La2Pt4Ga3Si [P-4m2], neutral La-on-Ga antisite (4-fold site), 30-atom cell | r²SCAN | near-Fermi-level density of states (DOS, window half-width ≈ 0.4 eV): 0.529 states/eV per atom
Zr6C3O2 [C2/m] | r²SCAN | near-Fermi-level density of states (DOS, window half-width ≈ 0.4 eV): 0.293 states/eV per atom
Nb2IrSi2 [C2/m], Bi substituting for Si (next to 1 Ir, 7 Nb and 1 Si), 1 in 12 | HSE12s | near-Fermi-level density of states (DOS, window half-width ≈ 0.4 eV): 0.353 states/eV per atom
Ga3NPAs [Cm], Sb substituting for As (site 1 of 2), 1 in 6 | mBEEF | near-Fermi-level density of states (DOS, window half-width ≈ 0.4 eV): 0.031 states/eV per atom
Ta₂Mo₃ [I4/mmm, #139], Mo-site vanadium (14-fold site), 1/15 substitution | HISS | near-Fermi-level density of states (DOS, window half-width ≈ 0.4 eV): 0.549 states/eV per atom
Ti₃Mo₂Si₃C₈ [P3m1, #156], Si-site Ga (site 1 of 3), 11.1% Ga substitution | HISS | near-Fermi-level density of states (DOS, window half-width ≈ 0.4 eV): 0.232 states/eV per atom
Ni2InSn3 [P42/mcm] | BEEF-vdW | near-Fermi-level density of states (DOS, window half-width ≈ 0.4 eV): 0.372 states/eV per atom
Sc₂TiB₆ [P3̄1m, #162], Sc-site Lu, 1/12 substitution | HSE06 | near-Fermi-level density of states (DOS, window half-width ≈ 0.4 eV): 0.215 states/eV per atom
Ti₃PtSe₆ [R3̄, #148] | HSE12s (remark: doubtful: the average over energy may be far from the value at the Fermi level itself, and can even change the other way) | near-Fermi-level density of states (DOS, window half-width ≈ 0.4 eV): 0.334 states/eV per atom
Ca₂Mg₃Zn [R3̄m, #166], neutral Zn antisite on the Mg site, 24-atom host supercell | BEEF-vdW | near-Fermi-level density of states (DOS, window half-width ≈ 0.4 eV): 0.656 states/eV per atom
NbFe₄Pd [F4̄3m, #216] | r2SCAN+rVV10 | near-Fermi-level density of states (DOS, window half-width ≈ 0.4 eV): 0.699 states/eV per atom | spin polarization around the Fermi energy: -44.13 % | highest spin moment of any atom: 2.613 μ_B
Heusler Co₂FeSi, Si-site Re, 1/8 substitution | HISS | near-Fermi-level density of states (DOS, window half-width ≈ 0.4 eV): 0.116 states/eV per atom | spin polarization around the Fermi energy: 93.59 % | net spin magnetization integrated over the cell: 51 μ_B | highest spin moment of any atom: 3.437 μ_B
Ta₂CS₂, atomically thin sheet | rev-vdW-DF2 | near-Fermi-level density of states (DOS, window half-width ≈ 0.4 eV): 0.271 states/eV per atom
Zr₂PdGe₂ [C2/m, #12], Ge-site Sn (next to 1 Ge, 3 Pd and 5 Zr), 1/12 substitution | HSE03 | near-Fermi-level density of states (DOS, window half-width ≈ 0.4 eV): 0.427 states/eV per atom
Mn₃FeAl₂B₄ [Cm, #8] | r²SCAN (remark: doubtful) | near-Fermi-level density of states (DOS, window half-width ≈ 0.4 eV): 0.314 states/eV per atom | spin polarization around the Fermi energy: 18.61 % | highest spin moment of any atom: 1.738 μ_B | E_mix (ref. Mn₂AlB₂ and Fe₂AlB₂, both Cmmm): -7.621 meV per atom
TaNbW4 [P-3m1] | HSE06 | near-Fermi-level density of states (DOS, window half-width ≈ 0.4 eV): 0.423 states/eV per atom
Hf₄P₃O [Cmmm, #65] | r²SCAN | near-Fermi-level density of states (DOS, window half-width ≈ 0.4 eV): 0.482 states/eV per atom
NbPtGe [P6̄m2, #187], neutral Pt antisite on the Ge site, 36-atom host supercell | r²SCAN | near-Fermi-level density of states (DOS, window half-width ≈ 0.4 eV): 0.591 states/eV per atom
TiIrCuAl [F4̄3m, #216], Ir-site Co, 1/8 substitution | AM05 | near-Fermi-level density of states (DOS, window half-width ≈ 0.4 eV): 0.663 states/eV per atom
A-site-ordered perovskite LaCr₄Cu₃O₁₂, O-site B, 1/24 substitution | r²SCAN (remark: doubtful) | near-Fermi-level density of states (DOS, window half-width ≈ 0.4 eV): 0.331 states/eV per atom | spin polarization around the Fermi energy: 76.49 % | net spin magnetization integrated over the cell: 19 μ_B | highest spin moment of any atom: 2.295 μ_B
Nb₂Fe₃Co [R3̄m, #166] | r2SCAN+rVV10 | near-Fermi-level density of states (DOS, window half-width ≈ 0.4 eV): 0.996 states/eV per atom | spin polarization around the Fermi energy: 16.91 % | highest spin moment of any atom: 2.604 μ_B
YbSi₃ [I4/mmm, #139], neutral missing Yb atom (12-fold site), 64-atom host supercell | HSE06 (remark: doubtful) | near-Fermi-level density of states (DOS, window half-width ≈ 0.4 eV): 0.308 states/eV per atom
Y₂Rh₃Si [P6₃/mmc, #194], neutral Rh antisite on the Y site, 36-atom host supercell | r²SCAN | near-Fermi-level density of states (DOS, window half-width ≈ 0.4 eV): 0.551 states/eV per atom
Pd₁₂CuSb₃ [P4/mmm, #123], neutral Sb antisite on the Pd site (site 4 of 5), 32-atom host supercell | r2SCAN+SOC | near-Fermi-level density of states (DOS, window half-width ≈ 0.4 eV): 0.456 states/eV per atom